Q: What does HSE06 hybrid DFT give for the (010) surface of Mo3Ti (space group No. 65) (9.0 Å thick layer)?
A: The calculated band gap is 0.00 eV.

Q: What does OFR2 give for the (100) surface of α-Cu4Ti (11.6 Å thick layer)?
A: The calculated band gap is 0.00 eV.

Experimentally, bulk Mg2Ge (CaF2 type, Fm-3m) has a band gap of 0.57 eV (indirect, optical).
Task: estimate the MGGAC result for the (110) surface of antifluorite Mg2Ge (13.5 Å thick layer).
Answer: calculated band gap 1.09 eV

Q: What does HSE06+D3 give for a free-standing 2D crystal of LiO2Cl (space group No. 138) (1L nanosheet)?
A: The calculated band gap is 5.45 eV.

Q: What does r2SCAN meta-GGA give for the (10-10) surface of AlIrTa (space group No. 189) (19.3 Å thick layer)?
A: The calculated band gap is 0.00 eV.

Task: estimate the HSE06 hybrid DFT result for the (010) surface of CoNi2 (space group C2/c) (11.0 Å film).
Answer: calculated band gap 0.00 eV

Q: What does HSE06 hybrid DFT give for the (010) surface of Al2Zn3Ag3 (space group No. 12) (4.6 Å thick layer)?
A: The calculated band gap is 0.00 eV.

Q: What does HSEsol+SOC give for the (100) surface of SnCdPbTe3 (space group No. 44) (6.6 Å thick layer)?
A: The calculated band gap is 0.00 eV.

Q: What does HSE06 hybrid DFT give for the (001) surface of Co2Ni (space group I41/amd) (20.7 Å film)?
A: The calculated band gap is 0.00 eV.

Task: estimate the DFT (PBEsol) result for a (010)-cut slab of RuNb3 (thickness ≈ 9 Å, indexed as {110} in the underlying cubic cell).
Answer: calculated band gap 0.00 eV

Task: estimate the HSE06 hybrid DFT result for the (0001) surface of SnInI3 (space group No. 148) (7.8 Å thick layer).
Answer: calculated band gap 2.57 eV

Q: What does HSE06 hybrid DFT give for Zn5Co6Hf (space group No. 65)?
A: The calculated band gap is 0.00 eV.

Task: estimate the DFT (PBEsol) result for the (100) surface of NpNaCO5 (space group No. 31) (7.3 Å thick layer) (remark: doubtful).
Answer: calculated band gap 0.00 eV

Q: What does HSE06 hybrid DFT give for BiLiF4 (space group No. 88)?
A: The calculated band gap is 6.26 eV.

Q: What does HSE06 hybrid DFT give for Pb4SrSe5 (space group No. 71)?
A: The calculated band gap is 1.42 eV.

Task: estimate the HSE12s result for LaNa3Cl6 (space group No. 148).
Answer: calculated band gap 6.79 eV

Q: What does AM05+SOC give for Mg2Y4MnCrB2 (space group I4/mmm)?
A: The calculated band gap is 0.00 eV.

Task: estimate the r2SCAN meta-GGA result for the (110) surface of In2Ag3Au8 (space group No. 65) (14.0 Å thick layer).
Answer: calculated band gap 0.00 eV

Task: estimate the HSEsol result for the (101) surface of Ir3Ga2Al (space group P4/mmm) (8.6 Å film).
Answer: calculated band gap 0.00 eV

Task: estimate the HSE06 hybrid DFT result for FeOsP2 (space group No. 26) (remark: doubtful).
Answer: calculated band gap 0.44 eV

Q: What does HSE06 hybrid DFT give for the (001) surface of VSi2O6 (space group No. 15) (7.5 Å thick layer) (remark: doubtful: the run may have ended in a false, metastable or unconverged electronic or spin state)?
A: The calculated band gap is 0.00 eV.

Task: estimate the DD-r²SCANH result for half-Heusler MgLiAs.
Answer: calculated band gap 2.27 eV

Q: What does r2SCAN meta-GGA give for the (100) surface of Ga2Sc5N7 (space group No. 12) (9.8 Å thick layer)?
A: The calculated band gap is 1.36 eV.

Q: What does DFT (PBEsol) give for the (101) surface of MnCo3Al2 (space group P4/mmm) (10.7 Å film)?
A: The calculated band gap is 0.00 eV.